Calculated properties

| compound | symmetry | system | method | remark | result |
|---|---|---|---|---|---|
| tetragonal IrSr2H5 | No. 107 | uniaxial [001] strain of +1.2% | mBEEF | - | strain energy Es 0.446 meV per atom; uniaxial stress (tension positive) 1.032 GPa |
| Cd2ZnSeTe2 | I-4m2 | +2.4% shear strain between [001] and [100] | DFT-LDA | - | strain energy Es 1.330 meV per atom; shear stress 0.614 GPa |
| monoclinic ordered Sc0.5Al0.25Ga0.25N | No. 12 | +2.4% (001) biaxial strain, out-of-plane dimension fixed | BLYP | - | strain energy Es 15.88 meV per atom; average in-plane stress (tensile positive) 9.267 GPa |
| Pt3Au6ZnHg2 | Cmm2 | -1% biaxial strain in the (100) plane | HSE | doubtful | strain energy Es 1.501 meV per atom |
| wurtzite aluminum arsenide | No. 186 | uniaxial [0001] strain of -3.6% | GFN1-xTB (tight binding) | - | strain energy Es 10.49 meV per atom; uniaxial stress (tension positive) -4.268 GPa |
| rhombohedral BiNa2KBr6 | No. 146 | (0001) biaxial strain, ε = +0.8% | r²SCAN | - | strain energy Es 0.329 meV per atom; average in-plane stress (tensile positive) 0.193 GPa |
| 2H-tin disulfide | No. 164 | uniaxial [1-100] strain of -1% | rev-vdW-DF2 | - | strain energy Es 0.861 meV per atom; uniaxial stress (tension positive) -1.115 GPa |
| chalcopyrite CdSiAs2 | I-42d | -1% biaxial strain in the (100) plane | r²SCAN | - | strain energy Es 1.515 meV per atom; average in-plane stress (tensile positive) -1.025 GPa |
| CdZn4S3Te2 | R3m | +1.5% biaxial strain in the (11-20) plane, other dimensions held | r²SCAN | - | strain energy Es 4.698 meV per atom; average in-plane stress (tensile positive) 2.001 GPa |
| tetragonal TlCs4Br5 | No. 79 | (001) biaxial strain, ε = +0.5% | MACE-MPA-0 (machine-learned potential) | - | strain energy Es 0.182 meV per atom; average in-plane stress (tensile positive) 0.120 GPa |
| trigonal GeSi2 | No. 156 | uniaxial [0001] strain of +2.4% | MS1 | - | strain energy Es 7.686 meV per atom; uniaxial stress (tension positive) 4.714 GPa |
| orthorhombic Pd2MgCa2 | No. 71 | (001) biaxial strain, ε = +2.4% | PET-OMAD-S (machine-learned potential) | - | strain energy Es 9.098 meV per atom; average in-plane stress (tensile positive) 2.680 GPa |
| tetragonal PbSn2Si5 | No. 111 | uniaxial [001] strain of -2.25% | r²SCAN | - | strain energy Es 3.278 meV per atom; uniaxial stress (tension positive) -1.748 GPa |
| orthorhombic tantalum pentoxide | No. 59 | +2% strain along [001], no Poisson relaxation | PET-MAD-S 1.6 (machine-learned potential) | - | strain energy Es 5.762 meV per atom; uniaxial stress (tension positive) 6.166 GPa |
| BaAu2P4 | Fddd | +1% biaxial strain in the (010) plane | GGA-PBEsol | - | strain energy Es 0.715 meV per atom; average in-plane stress (tensile positive) 0.521 GPa |
| trigonal ordered Na0.5Li0.5TaS2 | No. 164 | (0001) biaxial strain, ε = -1.5% | GGA-PBEsol | - | strain energy Es 5.635 meV per atom; average in-plane stress (tensile positive) -3.550 GPa |